Formula; Method; Remark; Result
one Zr atom on free-standing single-layer 1T-PtSe₂ with one Pt atom removed; r2SCAN+rVV10; "this method missed its lab check; may not be converged; the atom pulls one of the sheet's from its place"; "transition-state energy relative to the isolated atom, for passage through the sheet -6.12 eV; E_f of the penetration transition state (μ_Zr = bulk Zr) -0.16 eV; energy relative to an adatom on the pristine sheet at the transition state for passing through -2.52 eV"
one V atom on a free-standing trigonal-prismatic (1H) MoTe₂ monolayer missing one Te atom from its upper face; r2SCAN+rVV10; "this method missed its lab check; the top is a crossing of two electronic states"; "transition-state energy relative to the isolated atom, for passage through the sheet -1.94 eV; E_f of the penetration transition state (μ_V = bulk V) 2.97 eV; energy relative to an adatom on the pristine sheet at the transition state for passing through -0.09 eV"
single Nb atom on free-standing monolayer 1H-MoSe₂ with one Se of the top layer substituted by O; RPBE on r2SCAN+rVV10 geometries; "the same calculation in r2SCAN+rVV10 missed its lab check; the highest hop lies on one face, not in the crossing"; "transition-state energy relative to the isolated atom, for passage through the sheet -1.47 eV; energy relative to an adatom on the pristine sheet at the transition state for passing through 0.23 eV"
one Cl atom on free-standing graphene with a divacancy whose 4 rim atoms are replaced by O; RPBE-D3(0) on r2SCAN+rVV10 geometries; "r2SCAN+rVV10 missed the one such barrier measured; bonds of the sheet break open; partly strain, at r2SCAN+rVV10's lattice constant"; "energy of the penetration transition state with respect to the isolated atom 0.63 eV; transition-state energy for crossing the sheet vs. ½ Cl₂ 1.93 eV; transition-state energy for passing through, relative to an adatom on the pristine sheet 1.62 eV"
one S atom on free-standing graphene with a single C vacancy whose 3 rim atoms are replaced by N; HSE06-D3(BJ) on r2SCAN+rVV10 geometries; "r2SCAN+rVV10 missed the one such barrier measured; bonds of the sheet break open; partly strain, at r2SCAN+rVV10's lattice constant"; "energy of the penetration transition state with respect to the isolated atom 1.11 eV; transition-state energy for passing through, relative to an adatom on the pristine sheet 1.64 eV"
one H atom on free-standing monolayer 1H-WS₂ with a double S vacancy spanning both faces at minimum separation; HSE06-D3(BJ) on r2SCAN+rVV10 geometries; "r2SCAN+rVV10 missed the one such barrier measured; partly strain, at r2SCAN+rVV10's lattice constant"; "energy of the penetration transition state with respect to the isolated atom -2.02 eV; transition-state energy for crossing the sheet vs. ½ H₂ 0.24 eV; transition-state energy for passing through, relative to an adatom on the pristine sheet -1.62 eV"
one Ca atom on free-standing single-layer 1T-PtSe₂ with one Pt atom removed; r2SCAN+rVV10; "this method missed its lab check; the atom pulls one of the sheet's from its place"; "transition-state energy relative to the isolated atom, for passage through the sheet -3.77 eV; E_f of the penetration transition state (μ_Ca = bulk Ca) -1.54 eV; energy relative to an adatom on the pristine sheet at the transition state for passing through -0.87 eV"
one Y atom on free-standing monolayer 1T-HfSe2 with two Se vacancies, one in each face and as close as they can be; r2SCAN+rVV10; "this method missed its lab check; may not be converged; the empty opening is metastable"; "transition-state energy relative to the isolated atom, for passage through the sheet -3.14 eV; E_f of the penetration transition state (μ_Y = bulk Y) 1.20 eV; energy relative to an adatom on the pristine sheet at the transition state for passing through 1.05 eV"
one F atom on free-standing monolayer h-BN with a vacancy cluster of one N and its three nearest neighbours; r2SCAN+rVV10; "r2SCAN+rVV10 missed the one such barrier measured; bonds of the sheet break open"; "energy of the penetration transition state with respect to the isolated atom -3.11 eV; transition-state energy for crossing the sheet vs. ½ F₂ -2.27 eV; transition-state energy for passing through, relative to an adatom on the pristine sheet -1.48 eV"
isolated Ta atom on substrate-free 1H-MoSe₂ single layer with two side-by-side through-thickness Se divacancies; HSE06+rVV10 on r2SCAN+rVV10 geometries; the same calculation in r2SCAN+rVV10 missed its lab check; "transition-state energy relative to the isolated atom, for passage through the sheet -6.99 eV; energy relative to an adatom on the pristine sheet at the transition state for passing through -4.59 eV"
one Fe atom on a free-standing octahedral (1T) HfS₂ monolayer missing one S atom from the upper face and a nearest S atom from the lower face; HSE06+rVV10 on r2SCAN+rVV10 geometries; the same calculation in r2SCAN+rVV10 missed its lab check; "transition-state energy relative to the isolated atom, for passage through the sheet -1.74 eV; energy relative to an adatom on the pristine sheet at the transition state for passing through 0.94 eV"
one O atom on free-standing monolayer h-BN with a four-atom hole (one N and its three neighbours) whose 6 rim atoms are replaced by O; r2SCAN+rVV10; "not checked against measurements; roughly relaxed, and needn't be a minimum or a saddle"; E − E_free atom with the atom fixed at the bottleneck of the widest channel -0.19 eV
one Si atom on free-standing graphene with a trivacancy; HSE06-D3(BJ) on r2SCAN+rVV10 geometries; "r2SCAN+rVV10 missed the one such barrier measured; bonds of the sheet break open; the top is no saddle, but the path's highest minimum; partly strain, at r2SCAN+rVV10's lattice constant"; "energy of the penetration transition state with respect to the isolated atom -8.35 eV; transition-state energy for passing through, relative to an adatom on the pristine sheet -7.81 eV"
defect-free freestanding 1H-WSe₂ monolayer with one F atom on it; rev-vdW-DF2 on r2SCAN+rVV10 geometries; "r2SCAN+rVV10 missed the one such barrier measured; partly strain, at r2SCAN+rVV10's lattice constant"; "energy of the penetration transition state with respect to the isolated atom 1.07 eV; transition-state energy for crossing the sheet vs. ½ F₂ 2.25 eV"
one Se atom on free-standing monolayer 1H-MoS₂ with a double S vacancy spanning both faces at minimum separation; RPBE-D3(0) on r2SCAN+rVV10 geometries; "r2SCAN+rVV10 missed the one such barrier measured; bonds of the sheet break open; partly strain, at r2SCAN+rVV10's lattice constant"; "energy of the penetration transition state with respect to the isolated atom -1.05 eV; transition-state energy for passing through, relative to an adatom on the pristine sheet 0.47 eV"
defect-free freestanding 1H-WSe₂ monolayer with one O atom on it; HSE06-D3(BJ) on r2SCAN+rVV10 geometries; "r2SCAN+rVV10 missed the one such barrier measured; the highest hop lies on one face, not in the crossing; partly strain, at r2SCAN+rVV10's lattice constant"; "energy of the penetration transition state with respect to the isolated atom -0.41 eV; transition-state energy for crossing the sheet vs. ½ O₂ 2.27 eV"
one O atom on free-standing graphene with a divacancy whose 4 rim atoms are replaced by O; HSE06-D3(BJ) on r2SCAN+rVV10 geometries; "r2SCAN+rVV10 missed the one such barrier measured; bonds of the sheet break open; changing places with one of the sheet's atoms may be far easier; changing places with one of the sheet's atoms is probably far easier; partly strain, at r2SCAN+rVV10's lattice constant"; "energy of the penetration transition state with respect to the isolated atom -1.48 eV; transition-state energy for crossing the sheet vs. ½ O₂ 1.20 eV; transition-state energy for passing through, relative to an adatom on the pristine sheet 0.12 eV"
one Zr atom on a perfect, vacancy-free 1T-PtS₂ ML sheet (freestanding); rev-vdW-DF2 on r2SCAN+rVV10 geometries; "the same calculation in r2SCAN+rVV10 missed its lab check; may not be converged"; transition-state energy relative to the isolated atom, for passage through the sheet -5.30 eV
one W atom on a defect-free, freestanding hexagonal SiO₂ bilayer; HSE06+rVV10 on r2SCAN+rVV10 geometries; "the same calculation in r2SCAN+rVV10 missed its lab check; the top is a crossing of two electronic states"; transition-state energy relative to the isolated atom, for passage through the sheet 1.05 eV
one Nb atom on a free-standing octahedral (1T) SnS₂ monolayer missing one S atom from the upper face and a nearest S atom from the lower face; RPBE on r2SCAN+rVV10 geometries; the same calculation in r2SCAN+rVV10 missed its lab check; "transition-state energy relative to the isolated atom, for passage through the sheet -4.94 eV; energy relative to an adatom on the pristine sheet at the transition state for passing through 0.22 eV"
isolated Re atom on substrate-free 1H-MoS₂ single layer with two side-by-side through-thickness S divacancies; rev-vdW-DF2 on r2SCAN+rVV10 geometries; the same calculation in r2SCAN+rVV10 missed its lab check; transition-state energy relative to the isolated atom, for passage through the sheet -4.15 eV
one Ca adatom on free-standing monolayer 1H-MoS₂ with a 21.8° pentagon/heptagon tilt grain boundary (Mo-Mo bonded); RPBE on r2SCAN+rVV10 geometries; "the same calculation in r2SCAN+rVV10 missed its lab check; the saddle is unconfirmed"; "transition-state energy relative to the isolated atom, for passage through the sheet 1.83 eV; energy relative to an adatom on the pristine sheet at the transition state for passing through 2.58 eV"